Calculated properties

With SevenNet-l3i5 (machine-learned potential), we obtain for monoclinic ScLuAl2O6 (scandium lutetium aluminum oxide) in P21/c, no. 14 a lowest optical phonon at the zone centre (negative if imaginary) of -99.52 cm⁻¹. With PET-OMat-S (machine-learned potential), we obtain for HfSiC2 in Pm a lowest optical phonon at the zone centre (negative if imaginary) of 48.97 cm⁻¹. Calculations on B2 AuZn (+1% (001) biaxial strain) with GGA-PBE yield a lowest optical phonon at the zone centre (negative if imaginary) of 125.9 cm⁻¹. Calculations on trigonal ordered Cd0.5Zn0.5Se in P3m1, no. 156 (+1% (0001) biaxial strain) with PET-MAD-S 1.6 (machine-learned potential) yield a lowest optical phonon at the zone centre (negative if imaginary) of 45.19 cm⁻¹. With Stillinger-Weber (force field), we obtain for an isolated sheet of MoSSe (in-plane ε_xx = ε_yy = +1%) a lowest optical phonon at the zone centre (negative if imaginary) of 133.5 cm⁻¹. Calculations on tetragonal PdS (palladium sulfide) in P42/mmc, no. 131 with GGA-PBE yield a lowest optical phonon at the zone centre (negative if imaginary) of 108.8 cm⁻¹. Calculations on Li2SnMoO6 in R-3 (-1.5% biaxial strain in the (0001) plane) with PET-OMAD-S (machine-learned potential) yield a lowest optical phonon at the zone centre (negative if imaginary) of 161.8 cm⁻¹. With GGA-PBE, we obtain for CuPt-ordered In0.5Ga0.5Sb (-1.5% (0001) biaxial strain) a lowest optical phonon at the zone centre (negative if imaginary) of 33.68 cm⁻¹. Calculations on cubic PtNiSi (platinum nickel silicide) in F-43m, no. 216 (at p = 10 GPa) with GGA-PBE yield a lowest optical phonon at the zone centre (negative if imaginary) of 204.3 cm⁻¹. Calculations on WP in P-6m2 (on the lattice of NbP) with GGA-PBEsol yield a lowest optical phonon at the zone centre (negative if imaginary) of 332.1 cm⁻¹. Calculations on AuScPb2 in Fm-3m with DFT-LDA yield a lowest optical phonon at the zone centre (negative if imaginary) of 52.96 cm⁻¹. With PET-OMat-S (machine-learned potential), we obtain for AuCoSn2 in Imm2 a lowest optical phonon at the zone centre (negative if imaginary) of 39.16 cm⁻¹.